{"compound": "tetragonal LaIrGe3", "space_group": "I4mm", "system": "point defect V(La)^0, pure-element reservoirs, 25-atom supercell", "method": "PET-MAD-S 1.6 (machine-learned potential)", "formation energy [eV]": 4.2}
{"compound": "hexagonal ordered TiSe0.5S0.5", "space_group": "P-6m2", "method": "PET-OMat-S (machine-learned potential)", "volume [Å³ per atom]": 16}
{"compound": "monoclinic In3PAsSb", "space_group": "Cm", "system": "(010) surface, 8.9 Å slab", "method": "MACE-MPA-0 (machine-learned potential)", "surface energy [J/m²]": 0.4}
{"compound": "trigonal SiC (silicon carbide)", "space_group": "P3m1", "system": "point defect N(C) (site 2 of 5), sublattice concentration 1/20", "method": "DFT-PBE", "lattice constant a [Å]": 3.090, "lattice constant c [Å]": 12.62, "mean distance from the doped site to its 4 nearest neighbours [Å]": 1.927, "change in volume per atom [%]": -0.561}
{"compound": "anti-CdI2-type tantalum hemicarbide", "system": "(11-20) surface, 7.7 Å slab", "method": "DFT-PBEsol", "mean distance to the nearest neighbour [Å]": 2.120, "distance between the film's outermost nuclei [Å]": 6.085, "shortest distance between two atoms [Å]": 2.093}
{"compound": "monoclinic BiSbTe3", "space_group": "C2/m", "system": "point defect V(Te)^0 (next to 6 Sb), pure-element reservoirs, 30-atom supercell", "method": "PBEsol+D3(BJ)", "remark": "doubtful: it includes the strain energy of another functional's geometry", "formation energy [eV]": 2.3}
{"compound": "trigonal HfSnSSe3", "space_group": "P3m1", "system": "point defect V(Hf)^0, pure-element reservoirs, 24-atom supercell", "method": "PET-OMat-S+D3(BJ) (machine-learned potential)", "formation energy [eV]": 7.0}
{"compound": "monoclinic GeSiN2O", "space_group": "P2_1", "system": "(001) surface, 19.3 Å slab", "method": "revPBE", "remark": "doubtful: it includes the strain energy of another functional's geometry", "surface energy [J/m²]": 1.4}
{"compound": "rhombohedral SnBiSbTe4", "space_group": "R3m", "system": "2D slab, layer number N = 1", "method": "rev-vdW-DF2", "electron affinity [eV]": 4.5}
{"compound": "monoclinic BiSbBr6", "space_group": "C2", "method": "DFT (LDA)", "hole mass (harmonic mean over directions) [m_e]": 2.127}
{"compound": "chalcopyrite copper gallium diselenide", "system": "point defect V(Se)^0, 32-atom host supercell", "method": "DFT-PBEsol", "computed widest gap near the Fermi level [eV]": 0.432, "computed gap between filled and empty levels [eV]": 0.432, "lab value": "undoped CuGaSe2 (chalcopyrite, I-42d): band gap = 1.73 eV (low temperature)"}
{"compound": "MoReS4", "space_group": "Cm", "method": "DFT-PBE", "remark": "doubtful: it includes the strain energy of another functional's geometry", "formation energy [eV per atom]": -0.6}
{"compound": "orthorhombic NaLiAu2Ge2", "space_group": "Imm2", "system": "point defect Li(Na)^0, pure-element reservoirs, 24-atom supercell", "method": "DFT-PBE", "remark": "doubtful: it includes the strain energy of another functional's geometry", "formation energy [eV]": -0.4}
{"compound": "monoclinic Al2Si2O7", "space_group": "C2/c", "system": "(001) surface, 13.2 Å slab", "method": "DFT-PBE", "ionization potential [eV]": 6.5}
{"compound": "trigonal TiSnS2Te2", "space_group": "P3m1", "system": "point defect S(i)^0, pure-element reservoirs, 24-atom supercell", "method": "r2SCAN+D3(BJ)", "formation energy [eV]": 0.2}
{"compound": "hexagonal MoC (molybdenum monocarbide)", "space_group": "P6_3/mmc", "system": "(10-10) surface, 10.0 Å slab", "method": "DFT-PBE", "work function [eV]": 4.4, "lab value": "MoC (phase not stated): work function = 3.8 eV"}